Simulation summary

compound	symmetry	theory	L* (CIELAB colour)	color coordinate a*	b* (CIELAB color)	metric chroma C*ab
ScRuAl	I4mm	r²SCAN	75	0.00	5	5